Calculated properties

EuMoO4F [P21/c] was studied in r2SCAN meta-GGA, where its spontaneous magnetization equals 0.68 T.
Within r2SCAN+rVV10, BiF6NO2 [#65] is found to have a me* of 0.99 m_e.
Within r2SCAN meta-GGA, Al2Eu3P4 [#15] is found to have a spontaneous magnetization of 1.16 T and a spin polarisation P(EF) of 100 %.
Within r2SCAN meta-GGA, HfIrV [#74] is found to have a Fermi-level DOS including spin-orbit effects of 0.57 per eV per atom and a cohesive energy Ec including the spin-orbit interaction of 6.47 eV/atom.
Within r2SCAN meta-GGA, AuNb2 [#129] is found to have a Re εr at 633 nm wavelength of 0.11 and an optical dielectric constant (imaginary part, 633 nm) of 31.
Within r2SCAN meta-GGA, langasite-type Ga5La3O14Sn is found to have a bulk elastic modulus of 138 GPa.
MnNa2Se4U [#10] was studied in r2SCAN meta-GGA, where its energy above the convex hull equals 28 meV atom⁻¹, its crystal binding energy relative to isolated atoms equals 4.00 eV/atom and its density ρ equals 5.54 g cm⁻³.
F2O2S [#92] was studied in r2SCAN+rVV10, where its ∂Eg/∂p equals 36.9 meV/GPa, its computed V(dE_g/dV) equals -0.39 eV, its computed volume deformation potential of the minimum direct band gap equals -0.51 eV and its bulk modulus B equals 10.5 GPa.